## shcherbinaite (V$_{2}$O$_{5}$), (010) surface, 5.8 Å slab
PBE+U results
remark: doubtful: it includes the strain energy of another functional's geometry
surface energy: 0.5 J/m²

## η-TiNi$_{3}$, (0001) surface, 10.4 Å slab
r²SCAN+rVV10 results
work function: 5.2 eV

## PdPTe [Cm], (010) surface, 3.6 Å film
MACE-MPA-0 (machine-learned potential) results
remark: doubtful
surface energy: 0.2 J/m²

## MoTe$_{2}$, 2D form
r²SCAN+rVV10 results
electron affinity: 4.0 eV

## GaAlBAs$_{3}$ [P3m1], (11$\bar{2}$0) surface, 9.6 Å slab
PBE results
electron affinity: 4.3 eV

## PtSeTe [P3m1], neutral fluorine interstitial, pure-element reservoirs, 27-atom supercell
LDA results
remark: doubtful: it includes the strain energy of another functional's geometry
formation energy: -0.9 eV

## AuGaO3 [Cc]
HSE06@PBE results
calculated smallest direct gap: 2.769 eV

## Nb8C5N [Cmmm]
PW91 results
remark: doubtful: it includes the strain energy of another functional's geometry
formation energy: -0.7 eV per atom

## NiSi, film with its surfaces parallel to the (010) planes, ca. 10 Å thick, outermost nickel exchanged for platinum
PW91 results
calculated band gap: 0.0 eV

## Hf$_{3}$ZrTi$_{2}$N$_{6}$ [P2/m], neutral zirconium antisite on the hafnium site (site 1 of 2), 24-atom host supercell
PBEsol results
mean outward shift of the defect site's first shell of neighbours: 0.032 Å
largest shift of a host atom: 0.034 Å

## ZrS2, As substituting for S in a sheet, under +1% of biaxial strain in its plane, 4.17% As
PBE results
height between the outermost atoms: 3.112 Å
mean distance from the doped site to its 3 nearest neighbours: 2.723 Å
change in area per atom: 0.000 %

## LaLu$_{5}$ScAlO$_{12}$ [Cm]
PBEsol results
formation energy: -3.5 eV per atom